At the r²SCAN+D3(BJ) level, a neutral Te vacancy in PtSeTe (P3m1) (27-atom cell) shows a N(E) within ~0.4 eV of E<sub>F</sub> of 0.359 states/eV per atom. At the PET-MAD-S 1.6 (machine-learned potential) level, AlIn<sub>4</sub>GaN<sub>6</sub> (Cm) shows a K<sub>0</sub> of 158 GPa. At the PBEsol level, GeSi7 (R3m) shows a theoretical largest energy gap near the Fermi level of 0.404 eV and a theoretical HOMO-LUMO gap of 0.404 eV. At the HSE06@PBE level, the (100) GaAlS<sub>3</sub> surface (C2/m) (7.6 Å slab) shows a theoretical band gap of 1.80 eV. According to PBE, a sheet of BN (boron nitride) (Fmm2) (2 layers thick) has a VBM depth below vacuum of 5.75 eV. At the HSE06@PBE level, the (11-20) PbHgS<sub>2</sub> surface (R3m) (4.1 Å slab) shows a theoretical direct gap E<sub>g</sub>,dir of 2.927 eV. According to r2SCAN, TiAl (titanium aluminide) (P-3m1) has a N(E) within ~0.2 eV of E<sub>F</sub> of 0.713 states/eV per atom and a ⟨v<sub>F</sub>⟩ of 3.977 10⁵ m/s. According to PBE+D3(BJ), neutral v<sub>Te</sub> (site 2 of 3) in ordered AsSbSe<sub>1.5</sub>Te<sub>1.5</sub> (Cm) (relative to the pure elements, supercell of 30 atoms) has a defect formation enthalpy ΔH<sub>f</sub> of 1.36 eV.